Relaxed structures from a DFT study of interstitial H near the interface of Si3N4 on Si(111)

They can include metastable forms and reference structures, such as a clean host or a free molecule. Learned potentials proposed many of the starting structures, and made any amorphous part.

A periodic cell (H26N83Si172, charge -1), relaxed in r2SCAN:
281
Lattice="11.5491 0 0 0 13.3358 0 -0.9832 0.6514 26.3475" pbc="T T T"
Si 1.612 3.405 0.496
Si 7.426 6.513 0.459
Si 11.151 6.679 0.464
Si 3.606 6.918 0.567
Si 11.223 0.315 0.74
Si 5.272 3.604 0.712
Si 1.783 10.182 0.662
Si 5.682 10.214 0.712
Si 3.494 0.194 0.78
Si 9.316 10.244 0.917
Si 9.346 3.389 1
Si 7.493 0.186 1.152
Si 1.641 5.687 1.215
Si 11.301 8.993 1.246
Si 7.47 8.863 1.393
Si 3.693 9.096 1.436
Si 5.44 5.767 1.532
Si 1.576 12.4 1.498
Si 3.479 2.392 1.58
Si 7.26 2.481 1.61
Si 9.325 5.671 1.59
Si 5.468 12.413 1.554
Si 11.328 2.419 1.723
Si 9.434 12.422 1.815
Si 1.661 5.841 3.701
Si 11.27 9.026 3.675
Si 7.451 8.991 3.8
Si 3.695 9.081 3.781
Si 3.553 2.421 3.925
Si 7.388 2.433 3.949
Si 5.505 5.749 3.895
Si 9.36 5.71 3.931
Si 1.637 12.397 3.868
Si 5.489 12.436 3.899
Si 11.305 2.402 4.033
Si 9.444 12.395 4.097
Si 3.526 4.662 4.617
Si 11.349 4.657 4.635
Si 9.392 7.945 4.609
Si 3.582 11.276 4.606
Si 7.43 11.265 4.596
Si 1.67 1.264 4.737
Si 5.484 1.309 4.708
Si 9.329 1.311 4.743
Si 7.419 4.636 4.709
Si 5.535 7.958 4.669
Si 1.688 8.241 4.659
Si 11.349 11.195 4.687
H 1.67 9.804 5.285
Si 3.592 11.266 6.949
Si -0.257 4.601 7.004
Si 3.59 4.597 7.007
Si 1.698 7.88 7.004
Si 9.39 7.94 6.98
Si 5.511 7.953 7.027
Si -0.229 11.265 7.023
Si 7.415 11.272 6.972
Si 1.679 1.267 7.085
Si 5.514 1.287 7.057
Si 9.337 1.281 7.093
Si 7.444 4.62 7.053
Si 1.692 10.129 7.709
Si 9.357 10.176 7.711
Si 1.655 3.509 7.84
Si -0.24 6.803 7.777
Si 3.613 6.787 7.824
Si 7.44 6.846 7.787
Si 5.499 10.185 7.797
Si -0.264 13.506 7.839
Si 3.612 13.462 7.796
Si 5.53 3.512 7.854
Si 9.359 3.496 7.858
Si 7.406 13.484 7.861
Si 1.693 10.191 10.035
Si 9.355 10.173 10.034
Si -0.237 6.813 10.118
Si 7.419 6.829 10.139
Si 3.631 13.462 10.13
Si 1.647 3.517 10.219
Si 5.569 3.511 10.244
Si 9.347 3.478 10.237
Si 3.637 6.781 10.185
Si 5.498 10.184 10.162
Si -0.253 13.549 10.21
Si 7.402 13.48 10.257
Si -0.244 9.078 10.714
Si 3.611 2.358 10.83
Si 3.555 9.026 10.837
Si 7.447 9.063 10.841
Si 9.354 5.736 10.88
Si 1.694 12.395 10.883
Si 9.374 12.362 10.881
Si 1.685 5.751 11.011
Si -0.279 2.441 11.114
Si 5.556 5.721 11.117
Si 5.474 12.358 11.112
Si 7.446 2.346 11.161
Si -0.274 9.077 13.001
Si 3.604 2.35 13.126
Si 3.481 9.043 13.15
Si 9.354 5.803 13.197
Si 7.401 9.078 13.159
Si 9.384 12.339 13.203
Si 1.674 12.453 13.216
Si 1.776 5.802 13.4
Si -0.297 2.569 13.549
Si 7.47 2.305 13.642
Si 5.599 5.73 13.56
Si 5.404 12.315 13.554
Si 9.367 8.046 13.879
Si -0.196 11.25 13.886
Si 1.663 1.364 14.03
Si 5.437 8.086 14.004
Si 7.453 11.243 14.025
Si 3.643 4.478 14.088
Si 1.532 8.059 14.075
Si -0.251 5.032 14.206
Si 3.39 11.12 14.174
Si 9.537 1.062 14.29
Si 5.314 1.21 14.334
Si 7.637 4.656 14.347
H 7.638 11.038 15.496
N 9.681 8.221 15.599
N 5.388 8.692 15.63
N 0.15 11.219 15.629
N 1.943 1.457 15.743
N 3.529 3.876 15.693
H 7.096 2.146 15.791
N -0.54 5.87 15.827
N 1.041 8.428 15.803
N 3.002 10.453 15.819
N 9.853 13.584 15.855
N 8.095 4.809 16.046
H 9.369 9.113 15.974
N 4.771 1.228 16.07
H 6.143 8.351 16.222
Si 3.336 2.24 16.314
Si -0.421 7.614 16.316
Si 1.332 10.104 16.324
H 1.534 0.771 16.381
Si 9.724 5.005 16.644
Si 4.303 9.569 16.628
H -0.3 3.163 16.659
Si -0.581 12.396 16.657
N 7.152 2.247 16.805
N 10.278 3.382 16.852
Si 8.768 13.358 17.191
Si 7.104 3.938 17.265
Si 4.025 4.393 17.278
N 7.046 13.009 17.261
Si 5.942 1.148 17.37
N 5.63 4.617 17.512
H 3.226 7.629 17.512
H 8.193 7.849 17.542
H 3.519 12.426 17.573
H 1.991 5.426 17.67
N 5.223 10.569 17.675
N 9.673 11.903 17.66
N 0.651 13.054 17.733
N 3.66 8.504 17.796
N 3.253 2.872 17.894
N 2.932 5.527 18.037
N 0.999 10.399 18.026
Si 6.616 11.501 18.031
N 10.846 8.152 18.051
H 0.311 0.555 18.201
N 9.588 5.799 18.17
Si 9.647 2.711 18.285
N 9.388 1.037 18.429
Si 9.285 7.424 18.408
N 7.854 10.355 18.528
N 3.224 12.159 18.508
N 8.171 3.604 18.644
Si 1.559 11.936 18.711
H 10.108 5.369 18.928
N 5.133 1.431 19.014
Si 0.093 9.336 19.041
Si 9.249 11.21 19.134
H 0.162 3.501 19.161
Si 4.458 11.154 19.175
Si 4.441 8.373 19.302
N -0.596 2.889 19.434
N 6.134 8.11 19.368
H 7.336 1.065 19.539
Si 3.759 2.549 19.454
N 5.892 12.066 19.477
Si 3.076 5.571 19.748
Si 7.349 9.25 19.678
Si 8.696 0.664 19.94
H 1.649 1.685 19.922
N 8.483 7.773 20
N 10.35 10.155 20.005
Si 7.791 4.176 20.175
N 3.713 7.116 20.15
Si 5.587 13.582 20.168
N 4.061 4.153 20.274
N 6.604 5.411 20.287
N 4.134 9.811 20.263
N 8.598 12.325 20.307
N 1.189 8.997 20.356
N 1.51 11.967 20.444
N 2.44 1.968 20.494
N 1.522 6.105 20.532
Si 6.832 7.01 20.472
Si 2.206 7.682 20.832
H 9.085 7.878 20.825
N 9.284 4.519 20.936
Si 10.378 3.154 21.01
N 9.173 1.81 21.153
N 6.773 3.235 21.233
Si 5.505 4.409 21.225
N 7.203 9.934 21.214
N 4.376 12.954 21.264
Si 1.367 10.488 21.373
N 6.573 0.652 21.564
Si 2.774 12.509 21.623
Si 7.745 11.548 21.71
N 0.341 3.91 21.786
Si 10.217 10.103 21.785
Si 0.664 5.57 21.904
Si 7.613 1.958 21.973
Si 3.774 9.644 22.036
N 6.53 7.354 22.142
Si 2.072 1.954 22.21
N 2.748 10.932 22.337
N 2.737 8.254 22.376
Si 9.426 5.038 22.525
N -0.841 6.208 22.517
Si 6.607 8.975 22.549
N 0.154 10.441 22.516
N 9.124 11.171 22.597
Si 5.493 13.139 22.572
N 9.612 8.699 22.754
N 2.428 13.671 22.772
N 5.182 4.992 22.866
N 6.537 11.892 23.004
H 2.606 5.48 23.108
N 5.084 9.552 23.068
N 0.597 1.913 23.189
N 3.334 2.693 23.241
N 8.053 5.505 23.32
N 1.687 5.885 23.283
N 9.953 3.611 23.399
Si 6.455 6.113 23.393
Si 0.103 3.521 23.492
N 7.818 1.901 23.666
Si 10.486 7.477 23.65
Si 1.98 7.543 23.777
Si 8.911 9.926 23.791
Si 3.301 1.075 24.032
Si 4.389 3.855 24.001
N 4.968 13.913 24.009
N 0.431 8.212 24.125
N 7.294 9.535 24.08
Si 5.952 10.659 24.074
Si 0.203 9.951 24.177
Si 6.362 1.532 24.562
Si 9.127 2.669 24.589
Si 0.587 1.707 24.903
N 5.608 2.992 24.861
N 10.182 10.176 24.895
Si 8.353 5.703 25.006
H 3.912 7.971 24.97
H 2.047 11.185 24.979
N 9.685 6.872 25.121
N 0.636 3.486 25.161
H 6.285 3.668 25.214
N 6.729 6.452 25.151
N 2.969 7.651 25.168
H 4.972 12.27 25.224
H 3.341 5.55 25.323
N 1.141 10.838 25.267
H 10.143 11.098 25.313
N 2.168 0.996 25.384
N 10.35 1.467 25.351
N 3.866 4.686 25.392
N 5.065 11.264 25.373
N 8.54 4.035 25.593
H 7.683 13.339 25.606
H 8.131 11.296 25.828
N 7.075 0.771 25.863

A periodic cell (H26N83Si172, charge -1), relaxed in r2SCAN:
281
Lattice="11.5491 0 0 0 13.3358 0 -0.9832 0.6514 26.3475" pbc="T T T"
Si 1.61 3.391 0.499
Si 7.424 6.513 0.455
Si 11.141 6.691 0.467
Si 3.613 6.927 0.571
Si 11.221 0.309 0.735
Si 5.274 3.603 0.71
Si 1.788 10.185 0.651
Si 5.679 10.212 0.707
Si 3.49 0.19 0.778
Si 9.324 10.234 0.922
Si 9.344 3.386 0.994
Si 7.49 0.184 1.15
Si 1.639 5.69 1.184
Si 11.329 9.004 1.269
Si 7.465 8.863 1.376
Si 5.441 5.765 1.533
Si 3.682 9.102 1.462
Si 1.573 12.396 1.498
Si 3.484 2.387 1.578
Si 7.26 2.479 1.612
Si 9.321 5.663 1.585
Si 5.463 12.408 1.552
Si 11.322 2.411 1.723
Si 9.429 12.416 1.807
Si 1.671 5.696 3.672
Si 11.32 9.013 3.704
Si 3.626 9.046 3.824
Si 7.425 8.981 3.776
Si 3.555 2.395 3.923
Si 9.34 5.704 3.922
Si 5.515 5.754 3.896
Si 1.62 12.395 3.873
Si 5.479 12.406 3.896
Si 7.381 2.422 3.952
Si 11.303 2.386 4.033
Si 9.427 12.39 4.087
Si 1.678 7.906 4.544
Si 3.567 4.627 4.639
Si 9.38 7.948 4.551
Si 7.418 11.247 4.605
Si 3.563 11.267 4.619
Si 5.48 1.285 4.715
Si 7.413 4.625 4.728
Si 11.313 4.635 4.66
Si 5.517 7.959 4.692
Si 11.325 11.199 4.698
Si 1.669 1.259 4.751
Si 9.326 1.305 4.754
H 11.06 8.9 6.31
Si 1.698 7.907 6.941
Si 9.697 8.121 6.861
Si -0.253 4.582 7.032
Si 3.6 4.624 7.028
Si 5.58 7.934 7.047
Si -0.243 11.281 7.035
Si 3.585 11.268 6.966
Si 7.386 11.294 6.984
Si 1.694 1.28 7.097
Si 5.509 1.306 7.065
Si 9.338 1.288 7.104
Si 7.449 4.671 7.074
Si 7.588 6.916 7.738
Si 1.675 10.142 7.715
Si 9.326 10.242 7.74
Si 1.674 3.514 7.846
Si -0.181 6.774 7.795
Si 3.634 6.839 7.79
Si 5.492 10.171 7.793
Si -0.25 13.527 7.839
Si 3.619 13.465 7.798
Si 5.546 3.533 7.853
Si 9.344 3.501 7.861
Si 7.398 13.501 7.862
Si 1.692 10.178 10.037
Si -0.226 6.799 10.128
Si 7.424 6.829 10.086
Si 9.342 10.183 10.05
Si 3.634 13.462 10.132
Si 1.652 3.521 10.225
Si 5.573 3.52 10.242
Si 9.348 3.483 10.239
Si 3.64 6.785 10.162
Si 5.501 10.184 10.159
Si -0.253 13.556 10.21
Si 7.401 13.486 10.259
Si -0.252 9.072 10.706
Si 3.617 2.361 10.828
Si 3.56 9.023 10.833
Si 7.443 9.049 10.836
Si 9.346 5.743 10.873
Si 1.692 12.393 10.873
Si 9.374 12.37 10.887
Si 1.698 5.755 11.017
Si -0.277 2.445 11.114
Si 5.569 5.735 11.1
Si 5.476 12.357 11.111
Si 7.446 2.352 11.161
Si -0.275 9.08 12.996
Si 3.607 2.353 13.124
Si 3.48 9.045 13.146
Si 9.355 5.806 13.19
Si 7.398 9.078 13.154
Si 9.382 12.348 13.206
Si 1.674 12.452 13.209
Si 1.783 5.805 13.404
Si -0.295 2.573 13.548
Si 5.598 5.734 13.548
Si 7.47 2.31 13.642
Si 5.405 12.317 13.553
Si 9.366 8.048 13.874
Si -0.198 11.253 13.882
Si 1.665 1.365 14.024
Si 5.436 8.088 14.001
Si 7.453 11.243 14.022
Si 3.648 4.481 14.087
Si 1.531 8.063 14.072
Si -0.25 5.037 14.2
Si 3.39 11.123 14.169
Si 9.538 1.069 14.29
Si 5.316 1.213 14.332
Si 7.635 4.662 14.343
H 7.636 11.039 15.494
N 9.68 8.226 15.595
N 5.385 8.695 15.627
N 0.149 11.223 15.626
N 1.947 1.456 15.737
N 3.533 3.877 15.692
H 7.104 2.145 15.792
N -0.541 5.874 15.824
N 1.039 8.432 15.801
N 3.001 10.458 15.817
N 9.855 13.591 15.857
N 8.093 4.813 16.044
H 9.372 9.121 15.966
N 4.773 1.23 16.069
H 6.142 8.356 16.218
Si 3.337 2.241 16.311
Si -0.422 7.618 16.311
Si 1.33 10.108 16.32
H 1.534 0.773 16.376
Si 9.722 5.009 16.639
Si 4.302 9.572 16.624
H -0.303 3.164 16.651
Si -0.581 12.401 16.654
N 7.155 2.249 16.805
N 10.278 3.387 16.852
Si 8.769 13.363 17.19
Si 7.105 3.941 17.263
Si 4.026 4.393 17.277
N 7.047 13.012 17.261
Si 5.942 1.151 17.368
N 5.63 4.615 17.516
H 3.224 7.633 17.508
H 8.19 7.851 17.538
H 3.518 12.428 17.571
H 1.992 5.429 17.668
N 5.222 10.571 17.673
N 9.673 11.907 17.659
N 0.651 13.057 17.73
N 3.658 8.508 17.793
N 3.251 2.872 17.892
N 2.932 5.528 18.037
N 10.844 8.156 18.048
N 0.998 10.402 18.023
Si 6.616 11.504 18.029
H 0.314 0.56 18.198
N 9.586 5.802 18.167
Si 9.648 2.715 18.284
N 9.389 1.041 18.43
Si 9.283 7.427 18.403
N 7.853 10.358 18.526
N 3.223 12.162 18.506
N 8.172 3.607 18.644
Si 1.558 11.939 18.708
H 10.119 5.379 18.919
N 5.133 1.433 19.013
Si 0.091 9.339 19.038
Si 9.248 11.213 19.131
H 0.162 3.506 19.16
Si 4.457 11.156 19.171
Si 4.439 8.375 19.299
N -0.595 2.893 19.434
N 6.132 8.112 19.367
H 7.337 1.07 19.54
Si 3.758 2.551 19.451
N 5.891 12.067 19.476
Si 3.075 5.572 19.747
Si 7.348 9.253 19.676
Si 8.697 0.666 19.938
H 1.643 1.698 19.919
N 8.482 7.776 19.997
N 10.349 10.158 20.003
N 3.712 7.118 20.149
Si 7.791 4.178 20.174
Si 5.586 13.584 20.165
N 4.061 4.155 20.274
N 6.605 5.414 20.287
N 4.132 9.813 20.261
N 8.597 12.328 20.306
N 1.188 8.999 20.354
N 1.508 11.97 20.442
N 2.438 1.971 20.492
N 1.522 6.106 20.534
Si 6.832 7.012 20.47
Si 2.204 7.685 20.83
H 9.085 7.88 20.82
N 9.284 4.522 20.937
Si 10.377 3.156 21.008
N 9.173 1.812 21.154
N 6.774 3.237 21.233
Si 5.505 4.411 21.223
N 7.201 9.936 21.212
N 4.373 12.958 21.261
Si 1.365 10.49 21.369
N 6.572 0.653 21.563
Si 2.771 12.512 21.619
Si 7.742 11.551 21.707
N 0.342 3.912 21.789
Si 10.215 10.106 21.782
Si 0.665 5.573 21.907
Si 7.612 1.958 21.97
Si 3.773 9.647 22.032
N 6.531 7.356 22.141
Si 2.069 1.957 22.207
N 2.746 10.935 22.334
N 2.735 8.256 22.375
Si 9.426 5.04 22.526
N -0.84 6.208 22.522
Si 6.606 8.977 22.547
N 0.152 10.442 22.513
N 9.122 11.173 22.594
Si 5.49 13.14 22.569
N 9.61 8.701 22.753
N 2.424 13.673 22.77
N 5.182 4.993 22.865
N 6.532 11.894 23.003
H 2.608 5.486 23.108
N 5.082 9.551 23.064
N 0.595 1.915 23.19
N 3.331 2.695 23.243
N 8.053 5.508 23.321
N 1.689 5.888 23.286
N 9.951 3.612 23.4
Si 6.455 6.115 23.39
Si 0.101 3.522 23.493
N 7.815 1.899 23.665
Si 10.485 7.481 23.651
Si 1.979 7.549 23.777
Si 8.909 9.93 23.789
Si 3.297 1.077 24.029
Si 4.389 3.856 24
N 4.963 13.914 24.006
N 0.43 8.214 24.126
N 7.291 9.539 24.079
Si 5.945 10.659 24.07
Si 0.201 9.954 24.174
Si 6.358 1.53 24.559
Si 9.124 2.668 24.585
Si 0.584 1.705 24.902
N 5.606 2.992 24.861
N 10.181 10.175 24.892
Si 8.352 5.705 25.008
H 3.914 7.97 24.97
H 2.05 11.188 24.965
N 6.726 6.454 25.149
N 9.682 6.878 25.125
N 0.633 3.486 25.164
H 6.286 3.667 25.21
N 2.967 7.664 25.172
H 4.941 12.265 25.212
N 10.348 1.466 25.349
H 3.336 5.548 25.324
N 1.146 10.841 25.259
H 10.139 11.089 25.325
N 2.164 0.994 25.383
N 3.866 4.688 25.391
N 5.044 11.261 25.365
N 8.538 4.033 25.59
H 7.669 13.328 25.602
H 8.149 11.284 25.833
N 7.066 0.764 25.861

A periodic cell (H26N83Si172, charge -1), relaxed in r2SCAN:
281
Lattice="11.5491 0 0 0 13.3358 0 -0.9832 0.6514 26.3475" pbc="T T T"
Si 1.616 3.385 0.503
Si 7.435 6.511 0.461
Si 11.147 6.678 0.46
Si 3.619 6.925 0.574
Si 11.231 0.303 0.74
Si 5.277 3.597 0.715
Si 1.799 10.195 0.65
Si 5.694 10.208 0.721
Si 3.484 0.175 0.787
Si 9.341 10.23 0.935
Si 9.35 3.387 1.004
Si 7.495 0.176 1.152
Si 1.648 5.685 1.185
Si 11.348 8.979 1.232
Si 7.483 8.856 1.393
Si 5.449 5.762 1.532
Si 3.691 9.102 1.458
Si 1.572 12.391 1.531
Si 3.487 2.376 1.583
Si 7.265 2.473 1.611
Si 9.328 5.665 1.598
Si 5.464 12.405 1.558
Si 11.327 2.408 1.725
Si 9.44 12.42 1.814
Si 11.382 8.964 3.646
Si 1.686 5.68 3.672
Si 7.469 8.997 3.796
Si 3.653 9.069 3.819
Si 3.549 2.376 3.928
Si 5.515 5.755 3.895
Si 9.35 5.753 3.941
Si 1.501 12.334 3.919
Si 5.456 12.396 3.899
Si 7.378 2.43 3.95
Si 11.323 2.397 4.035
Si 9.392 12.438 4.091
Si 1.727 7.893 4.514
Si 3.576 4.608 4.633
Si 11.314 4.645 4.645
Si 9.437 8.021 4.632
Si 3.518 11.292 4.598
Si 7.408 11.265 4.596
Si 1.664 1.219 4.735
Si 5.481 1.279 4.707
Si 9.335 1.341 4.744
Si 7.425 4.637 4.707
Si 5.543 7.965 4.668
Si 11.097 11.05 4.773
H 9.765 10.11 5.316
Si 1.695 7.921 6.918
Si 3.6 11.276 6.944
Si -0.246 4.614 7.013
Si 3.598 4.614 7.019
Si 9.391 7.937 6.991
Si 5.532 7.965 7.024
Si 7.432 11.282 6.969
Si 1.691 1.285 7.081
Si 5.517 1.287 7.058
Si 9.348 1.292 7.096
Si 7.446 4.619 7.052
Si -0.217 11.311 7.076
Si 1.701 10.157 7.72
Si 9.373 10.176 7.691
Si 1.666 3.52 7.842
Si -0.227 6.826 7.759
Si 3.611 6.826 7.792
Si 7.447 6.839 7.794
Si 5.513 10.198 7.792
Si 3.613 13.469 7.795
Si -0.243 0.208 7.86
Si 5.535 3.512 7.856
Si 9.365 3.506 7.862
Si 7.414 13.49 7.863
Si 1.695 10.177 10.041
Si 9.346 10.181 10.021
Si -0.222 6.822 10.106
Si 7.422 6.833 10.142
Si 3.636 13.463 10.129
Si 1.651 3.523 10.221
Si 5.573 3.512 10.244
Si 9.352 3.484 10.24
Si 3.634 6.79 10.164
Si 5.502 10.189 10.158
Si -0.252 13.562 10.225
Si 7.408 13.487 10.258
Si -0.255 9.084 10.711
Si 3.614 2.36 10.829
Si 3.564 9.027 10.839
Si 7.45 9.069 10.843
Si 9.363 5.744 10.872
Si 1.697 12.395 10.875
Si 9.377 12.364 10.883
Si 1.691 5.758 11.008
Si -0.275 2.451 11.124
Si 5.555 5.726 11.106
Si 5.479 12.363 11.111
Si 7.451 2.351 11.163
Si -0.27 9.081 12.998
Si 3.608 2.352 13.126
Si 9.362 5.808 13.192
Si 3.485 9.045 13.152
Si 7.402 9.081 13.16
Si 9.386 12.346 13.204
Si 1.678 12.451 13.211
Si 1.781 5.806 13.399
Si 7.474 2.309 13.643
Si -0.292 2.575 13.556
Si 5.599 5.734 13.554
Si 5.408 12.318 13.554
Si 9.371 8.05 13.875
Si -0.195 11.253 13.886
Si 1.667 1.364 14.028
Si 5.441 8.088 14.006
Si 7.457 11.246 14.026
Si 3.647 4.48 14.087
Si 1.535 8.063 14.075
Si -0.246 5.036 14.206
Si 3.394 11.123 14.174
Si 9.541 1.067 14.292
Si 5.318 1.213 14.335
Si 7.641 4.66 14.343
H 7.641 11.043 15.498
N 9.683 8.223 15.597
N 5.388 8.692 15.632
N 0.153 11.223 15.629
N 1.95 1.455 15.74
N 3.53 3.879 15.693
H 7.102 2.147 15.793
N -0.537 5.873 15.827
N 1.043 8.431 15.802
N 3.004 10.456 15.82
N 9.856 13.589 15.858
N 8.098 4.812 16.043
H 9.37 9.115 15.971
N 4.776 1.232 16.07
H 6.141 8.349 16.226
Si 3.338 2.242 16.314
Si -0.419 7.617 16.314
Si 1.334 10.108 16.324
H 1.538 0.771 16.38
Si 9.726 5.008 16.643
Si 4.305 9.571 16.629
H -0.298 3.166 16.66
Si -0.578 12.399 16.657
N 7.157 2.25 16.806
N 10.281 3.386 16.855
Si 8.771 13.361 17.193
Si 7.107 3.941 17.264
Si 4.027 4.395 17.279
N 7.049 13.011 17.263
Si 5.945 1.151 17.372
N 5.633 4.618 17.511
H 3.228 7.631 17.513
H 8.195 7.853 17.542
H 3.521 12.426 17.573
H 1.994 5.426 17.673
N 5.225 10.57 17.676
N 9.676 11.906 17.662
N 0.654 13.056 17.733
N 3.661 8.507 17.798
N 3.255 2.873 17.895
N 2.934 5.529 18.039
N 10.848 8.155 18.05
N 1.001 10.401 18.026
Si 6.619 11.503 18.033
H 0.316 0.558 18.201
N 9.589 5.801 18.17
Si 9.649 2.714 18.288
N 9.39 1.04 18.432
Si 9.286 7.427 18.408
N 7.856 10.357 18.529
N 3.227 12.161 18.509
N 8.174 3.607 18.645
Si 1.561 11.938 18.711
H 10.104 5.371 18.93
N 5.135 1.433 19.015
Si 0.095 9.338 19.041
Si 9.251 11.212 19.135
H 0.161 3.508 19.164
Si 4.461 11.156 19.176
Si 4.443 8.375 19.304
N -0.593 2.89 19.437
N 6.136 8.111 19.37
H 7.338 1.067 19.542
Si 3.761 2.55 19.455
N 5.894 12.067 19.479
Si 7.351 9.252 19.68
Si 3.079 5.572 19.75
Si 8.698 0.665 19.942
H 1.646 1.697 19.923
N 8.485 7.775 20.001
N 10.352 10.156 20.006
Si 7.792 4.176 20.178
N 3.716 7.118 20.152
Si 5.589 13.583 20.169
N 4.064 4.154 20.276
N 6.606 5.412 20.29
N 4.136 9.813 20.265
N 8.6 12.326 20.308
N 1.192 8.998 20.356
N 1.512 11.968 20.444
N 2.441 1.97 20.496
N 1.526 6.104 20.537
Si 6.834 7.011 20.474
Si 2.208 7.683 20.835
H 9.088 7.879 20.825
N 9.286 4.519 20.939
Si 10.38 3.154 21.013
N 9.175 1.811 21.157
N 6.775 3.235 21.236
Si 5.507 4.41 21.228
N 7.205 9.935 21.216
N 4.377 12.956 21.263
Si 1.369 10.488 21.372
N 6.575 0.651 21.567
Si 2.775 12.511 21.622
Si 7.745 11.55 21.712
N 0.343 3.91 21.792
Si 10.219 10.104 21.785
Si 0.667 5.571 21.91
Si 7.615 1.957 21.976
Si 3.777 9.645 22.038
N 6.535 7.355 22.145
Si 2.072 1.955 22.212
N 2.75 10.933 22.337
N 2.738 8.255 22.379
Si 9.429 5.038 22.529
N -0.839 6.209 22.519
N 0.156 10.44 22.515
Si 6.61 8.976 22.552
N 9.126 11.173 22.597
Si 5.493 13.138 22.573
N 9.614 8.701 22.756
N 2.427 13.671 22.773
N 5.183 4.992 22.869
N 6.536 11.892 23.007
H 2.607 5.48 23.117
N 5.086 9.551 23.07
N 0.598 1.912 23.194
N 3.332 2.692 23.247
N 8.053 5.501 23.322
N 1.688 5.887 23.29
N 9.955 3.612 23.405
Si 6.457 6.113 23.395
Si 0.104 3.519 23.498
N 7.818 1.899 23.669
Si 10.488 7.478 23.651
Si 1.982 7.547 23.782
Si 8.914 9.929 23.793
Si 3.298 1.073 24.036
Si 4.391 3.854 24.004
N 4.964 13.911 24.009
N 0.432 8.213 24.13
N 7.297 9.537 24.083
Si 5.952 10.658 24.078
Si 0.208 9.954 24.177
Si 6.361 1.528 24.562
Si 9.128 2.667 24.592
Si 0.586 1.7 24.907
N 5.609 2.989 24.863
N 10.187 10.18 24.895
Si 8.354 5.699 25.009
H 3.917 7.971 24.971
H 2.052 11.201 24.956
N 9.688 6.866 25.12
N 0.639 3.483 25.167
H 6.289 3.664 25.213
N 6.731 6.452 25.152
N 2.971 7.66 25.174
H 4.959 12.262 25.228
H 3.338 5.544 25.33
N 1.154 10.844 25.257
H 10.146 11.101 25.314
N 2.164 0.988 25.389
N 10.35 1.465 25.353
N 3.868 4.683 25.396
N 5.06 11.257 25.378
N 8.541 4.032 25.597
H 7.681 13.332 25.604
H 8.156 11.281 25.846
N 7.066 0.758 25.861
